Simulation summary

[HSE06] Ag3MgAs2O8 [P1, No. 1]: calculated band gap = 1.3 eV
[r2SCAN+rVV10] ThK2Cl8 [C2/m, No. 12]: energy above hull = 68 meV/atom, cohesive energy = 3.72 eV/atom, density = 2.67 g/cm³, formation energy with spin-orbit coupling = -2.025 eV/atom
[r2SCAN+rVV10] Eu2Rb2SbAs [P4mm, No. 99]: electron density of states mass = 1.0 m_e, effective density of conduction states at 300 K = 2.6e+19 per cm³, distance to the next conduction band of its spin = 0.07 eV, distance to the conduction bottom of the other spin = 0.17 eV, hole density of states mass = 36 m_e, effective density of valence states at 300 K = 5.4e+21 per cm³
[r2SCAN] ScTi3Rh12 [P4/mmm]: shear modulus = 123 GPa, Young's modulus = 315 GPa, Poisson ratio = 0.28, density = 10.4 g/cm³, hydrostatic bulk modulus = 238 GPa, universal anisotropy index = 0.58
[r2SCAN+rVV10] C13H14FIN2 [P-1, No. 2]: mean Bader basin volume (C) = 10.3 Å³, mean Bader basin volume (H) = 6.5 Å³, mean Bader basin volume (N) = 13.0 Å³, mean Bader basin volume (I) = 42.1 Å³, mean Bader basin volume (F) = 17.1 Å³
[r2SCAN+U] LiFeAsO7C [P1, No. 1]: mean electron effective mass = 41.00 m_e
[r2SCAN] GaRhNi6 [C2/m, No. 12]: mean Bader basin volume (Ni) = 10.8 Å³, mean Bader basin volume (Rh) = 14.3 Å³, mean Bader basin volume (Ga) = 11.2 Å³
[r2SCAN] Ga16Co3Gd4 [P4/mmm, No. 123]: plasma frequency = 2.65 eV, rms Fermi velocity = 5.35 ×10⁵ m/s, resistivity times mean free path = 40.2 ×10⁻¹⁶ Ω m², lowest plasma frequency = 1.46 eV, highest plasma frequency = 3.07 eV, resistivity times mean free path along best axis = 30.8 ×10⁻¹⁶ Ω m²
[r2SCAN] TiP2S6 [Fdd2, No. 43]: shear modulus = 6.9 GPa, Young's modulus = 17.8 GPa, Poisson ratio = 0.28, density = 2.12 g/cm³, hydrostatic bulk modulus = 11.1 GPa, universal anisotropy index = 5.7
[r2SCAN] RuMn3Ta4 [Pmmm, No. 47]: states at the Fermi level = 0.26 per eV per atom
[r2SCAN+U shifted to the HSE06 gap] PuMnCd2O6 [R-3, No. 148]: refractive index at 589 nm (across c) = 2.93, refractive index at 589 nm (along c) = 2.96
[r2SCAN] Pt4MgYSi2 [Amm2, No. 38]: volume = 17 Å³/atom